DFT results

## Sc6Sn2B in Fm-3m
DFT (r2SCAN) results
ρ: 4.47 g/cc
ΔE vs. competing phases: 15 meV/atom
cohesive energy: 4.69 eV per atom
N(E_F): 0.61 per eV per atom

## Cu3Re2O9 in P-1
DFT (r2SCAN) results
ρ: 5.83 g/cc
cohesive energy: 5.05 eV per atom
N(E_F): 0.237 per eV per atom

## LuZr2TaPbC3 in P6_3mc
DFT (r2SCAN) results
ρ: 10.41 g/cc
ΔE vs. competing phases: 28 meV/atom
cohesive energy: 6.97 eV per atom
N(E_F): 0.27 per eV per atom

## CaHf2N3 in Immm
r2SCAN+rVV10 results
ρ: 9.98 g/cc
ΔE vs. competing phases: 47 meV/atom
cohesive energy: 6.92 eV per atom
N(E_F): 0.20 per eV per atom

## NaSbTe3O12·H2O in P1
DFT (r2SCAN) results
ρ: 4.75 g/cc
ΔE vs. competing phases: 16 meV/atom
cohesive energy: 3.78 eV per atom

## LiZnGaAs2 in P-4m2
r2SCAN+rVV10 results
ρ: 5.06 g/cc
ΔE vs. competing phases: 75 meV/atom
cohesive energy: 2.96 eV per atom

## In3O4 in Fd-3m
DFT (PBEsol) results
ρ: 6.83 g/cc
ΔE vs. competing phases: 88 meV/atom
N(E_F): 0.20 per eV per atom

## Co4Ni4IrCu3 in P-3m1
DFT (r2SCAN) results
ρ: 10.55 g/cc
ΔE vs. competing phases: 84 meV/atom
cohesive energy: 4.63 eV per atom
N(E_F): 0.90 per eV per atom

## MnPd6Bi in R-3m
DFT (r2SCAN) results
ρ: 11.67 g/cc
ΔE vs. competing phases: 7 meV/atom
cohesive energy: 4.07 eV per atom
N(E_F): 0.54 per eV per atom

## chalcopyrite-type LiPN2
r2SCAN+rVV10 results
ρ: 2.97 g/cc
cohesive energy: 4.70 eV per atom

## Ni11O12 in C2
r2SCAN+U results
ρ: 6.49 g/cc

## Ba4Sb3 in I-43d
r2SCAN+rVV10 results
ρ: 5.33 g/cc
ΔE vs. competing phases: 31 meV/atom
cohesive energy: 3.75 eV per atom
N(E_F): 1.10 per eV per atom